Calculated properties

W (No. 229), bound vacancy–carbon pair by PBEsol on rescaled r2SCAN geometries (remark: not checked against measurements) → log10 of the vacancy concentration per host atom required to trap 50% of the C at 100 °C -30.0, log10 of the vacancy concentration per host atom required to trap 50% of the C at 400 °C -16.8, log10 of the vacancy concentration per host atom required to trap 50% of the C at 800 °C -10.7
gas-phase dissociation Se(vinyl)2⁺ → Se(vinyl) + C2H3⁺ by ωB97M-V//ωB97X-D3(BJ) (remark: not checked against measurements) → reaction energy for dissociation at 0 K 3.57 eV
4H-SiC, silicon-site magnesium adjacent to silicon-site magnesium, 4H polytype, charge -1, C1 but nearly Cs symmetry, local vibrational mode: the 2nd highest of 3, mostly of atoms other than the defect's Mg, in a phonon gap by PBEsol at r2SCAN's lattice (remark: its lab check passed, but had no case like this; the ground state's spin is unsure) → harmonic frequency 663 1/cm
amorphous AlN, one He atom by transition-state theory on rev-vdW-DF2 on r2SCAN+rVV10 geometries (remark: not checked against measurements; a learned potential made the glass; uncertain by an order of magnitude or more; a real film may be far more permeable; in some cells counted from a lower form of the glass) → log10 permeability in mol/(m s Pa) at 25 °C (dilute-gas limit, median of 5 cells) -56.1, log10 permeability in mol/(m s Pa) at 200 °C (dilute-gas limit, median of 5 cells) -40.3, log10 permeability in mol/(m s Pa) at 400 °C (dilute-gas limit, median of 5 cells) -32.4
tetragonal (P42/nmc) ZrO2 with Lu on 6.25% of the cation sites and Nb on 6.25% of the cation sites, stress-free, one quasi-random Zr28Lu2Nb2O64 cell by HSE (remark: not checked against measurements) → computed electronic band gap (counting any defect levels) 5.0 eV
cyclo[C(CH<sub>3</sub>)CH<sub>2</sub>CH<sub>2</sub>CH<sub>2</sub>CH]* → cyclo[C(CH<sub>3</sub>)CH<sub>2</sub>CH<sub>2</sub>CHCH]* + H* on Ru(0001) by harmonic transition-state theory on RPBE//rev-vdW-DF2 (remark: the reactant is unbound in this method, so this means little) → log10(k<sub>f</sub>/s⁻¹) at 200 °C 11.1, log10(k<sub>f</sub>/s⁻¹) at 300 °C 11.5, log10(k<sub>f</sub>/s⁻¹) at 400 °C 11.8
V(NH<sub>2</sub>)<sub>2</sub>⁻ + O dissociation channel of electron attachment to an isolated VO(NH<sub>2</sub>)<sub>2</sub> molecule by B2GP-PLYP-D3(BJ)//ωB97X-D3(BJ) (remark: not checked against measurements; a ground state's spin is unsure) → minimum energy thermochemically required for the reaction at 0 K 6.76 eV
a-InGaZnO<sub>4</sub> with OH coverage of 6.9 nm⁻², Si atom (in Cl2HSi; bonded to H and 2 Cl, and to O of the surface) of reacted SiHCl3 (split into Cl2HSi (on O) and Cl (on Ga)), coverage 0.86 per nm² by r2SCAN+rVV10 (remark: one small patch, and a learned potential made the glass; the surface is metastable, as it has a lower form; other products may be lower) → d_Si-H 1.46 angstrom, min. Si-Cl bond distance 2.05 angstrom, distance from Si to its farthest bonded Cl neighbor 2.08 angstrom, distance from adsorbate Si to the bonded surface O atom 1.60 angstrom, height along the surface normal, measured from the adsorbate-free slab's topmost heavy atom 1.0 angstrom
substrate-free ZrO<sub>2</sub> film with a thickness of 5 cation layers, cut parallel to the (111) plane of the polar Pca21 crystal, polar axis c, at -3% biaxial strain, with 1 × (OH⁻ added on the positive face and H⁺ added on the negative face) per 43 Å² cell by r2SCAN+rVV10 (remark: not checked against measurements) → effective coordination number CN_eff for cation plane 1, starting from the surface with positive polarization charge 6.1, effective coordination number CN_eff for cation plane 2, starting from the surface with positive polarization charge 6.7, effective coordination number CN_eff for cation plane 3, starting from the surface with positive polarization charge 6.8, effective coordination number CN_eff for cation plane 4, starting from the surface with positive polarization charge 6.7, effective coordination number CN_eff for cation plane 5, starting from the surface with positive polarization charge 5.9
beta-Ga<sub>2</sub>O<sub>3</sub> (No. 12), oxygen-site carbon, on the O site with 3 Ga neighbours at a mean 1.91 Å, net spin 0 μB at charge +2 and 1 μB at charge +1, in a metastable form at charge +1 by HSE (remark: one charge is never the lowest (negative U); such values missed their lab check) → E(q = +2, R<sub>eq</sub> of q = +1) − E(q = +2, R<sub>eq</sub> of q = +2) 1.39 eV, mean number of phonons emitted (Huang–Rhys factor) on relaxing in charge state +2 from the charge +1 geometry 36, effective phonon energy ħΩ in charge state +2, along the +2/+1 configuration coordinate 34 meV, E(q = +1, R<sub>eq</sub> of q = +2) − E(q = +1, R<sub>eq</sub> of q = +1) 1.29 eV, mean number of phonons emitted (Huang–Rhys factor) on relaxing in charge state +1 from the charge +2 geometry 35, effective phonon energy ħΩ in charge state +1, along the +2/+1 configuration coordinate 31 meV
gaseous ScCl2(OiPr)⁺, doublet, cation of: dichloro(isopropoxo)scandium by ωB97X-D3(BJ) → net Hirshfeld charge on the Sc atom 0.85 e, Hirshfeld charge q(Cl) per atom -0.15 e, Hirshfeld charge of the isopropoxy group 0.46 e, integrated spin density on the Sc atom (Hirshfeld partitioning) 0.01, Hirshfeld atomic spin population of each Cl 0.01, isopropoxide Hirshfeld spin population 0.96
the gas-phase dissociation Si2H5 → SiH3SiH + H by B2GP-PLYP-D3(BJ)//ωB97X-D3(BJ) (remark: not checked against measurements) → bond dissociation energy at 0 K 3.04 eV
reaction Co(EtCp)* → Co(cyclo[C(CHCH3)CHCHCHCH])* + H* on Si-terminated CoSi2(111) by RPBE//rev-vdW-DF2 (remark: this method puts whole depositions too far uphill) → reaction energy with each species adsorbed separately 0.30 eV
SiCl<sub>2</sub>F* → SiClF* + Cl* on the Si-terminated NbSi<sub>2</sub>(10-12) surface by harmonic transition-state theory on RPBE//rev-vdW-DF2 → log10(k<sub>f</sub>/s⁻¹) at 200 °C 10.4, log10(k<sub>f</sub>/s⁻¹) at 300 °C 10.8, log10(k<sub>f</sub>/s⁻¹) at 400 °C 11.0, log10 of the reverse rate coefficient in s⁻¹ per surface site at 300 °C, for unit coverages of the reacting species 7.3
pseudomorphic W film on Au(100), 2 monolayers by r2SCAN+rVV10 (remark: a stack has a lower form in a 2×2 cell) → WF 4.72 eV, minimum interatomic distance between the first monolayer and substrate Au 2.84 angstrom, net Bader charge per atom of the first layer 0.48 e, abs(μ<sub>spin</sub>) per atom (Hirshfeld, top layer) 0.00 Bohr magnetons, top-layer d-band centroid relative to the Fermi energy 0.01 eV
Si(100)-(2×1), with one H on each dimer atom, reaction Si-H* + HfCp2Me2 → Si-Me* + HfH(C5H5)2Me (HfCp2Me2 = bis(cyclopentadienyl)dimethylhafnium), 1.18 nm² cell, gas at 10 Pa by transition-state theory on r2SCAN+rVV10 (remark: this method missed its lab check on sticking probabilities; with estimated vibrations) → log₁₀ of the Arrhenius prefactor for the surface reaction starting from the adsorbed state, in s⁻¹, at 250 °C 10.8, log10 of the surface reaction rate constant relative to the adsorbed state, k in s⁻¹, T = 250 °C -0.2